HSE06 with r²SCAN's spin-orbit shift predicts that gallium(II) sulfide/gallium telluride bilayer has a calculated bandgap of GaTe of 2.11 eV and a calculated bandgap of GaS of 3.30 eV.

HSE06 with r²SCAN's spin-orbit shift gives WTeSe/tin selenide bilayer a calculated bandgap of SnSe of 1.51 eV and a calculated bandgap of WTeSe of 1.49 eV.

HSE06 with r²SCAN's spin-orbit shift predicts that tin diselenide/indium monoselenide bilayer has a calculated bandgap of InSe of 2.39 eV and a calculated bandgap of SnSe2 of 1.45 eV.

HSE06 with r²SCAN's spin-orbit shift gives bismuth oxychloride/antimony triiodide bilayer a calculated bandgap of SbI3 of 2.42 eV and a calculated bandgap of BiOCl of 3.51 eV.

HSE06 with r²SCAN's spin-orbit shift gives GaGeTe on MoSe2 a calculated bandgap of MoSe2 of 1.79 eV and a calculated bandgap of GaGeTe of 1.58 eV.

HSE06 with r²SCAN's spin-orbit shift predicts that Bi2Te2Se on MoO3 (remark: unreliable, as it has next to no gap) has a calculated bandgap of MoO3 of 3.04 eV.

HSE06 with r²SCAN's spin-orbit shift predicts that tin selenide/gallium(II) sulfide bilayer has a calculated bandgap of GaS of 3.30 eV and a calculated bandgap of SnSe of 1.51 eV.

HSE06 with r²SCAN's spin-orbit shift gives lead(II) oxide/molybdenum disulfide bilayer a calculated bandgap of MoS2 of 2.07 eV and a calculated bandgap of PbO of 3.56 eV.

HSE06 with r²SCAN's spin-orbit shift gives MgI2 on PbFI a calculated bandgap of PbFI of 2.77 eV and a calculated bandgap of MgI2 of 4.25 eV.

HSE06 with r²SCAN's spin-orbit shift predicts that indium oxybromide/bismuth selenide bilayer has a calculated bandgap of Bi2Se3 of 0.915 eV and a calculated bandgap of InOBr of 3.65 eV.

HSE06 with r²SCAN's spin-orbit shift predicts that LaOI on WSi2N4 has a calculated bandgap of WSi2N4 of 2.73 eV and a calculated bandgap of LaOI of 4.50 eV.

HSE06 with r²SCAN's spin-orbit shift gives zirconium trisulfide/tungsten diselenide bilayer a calculated bandgap of WSe2 of 1.72 eV and a calculated bandgap of ZrS3 of 2.01 eV.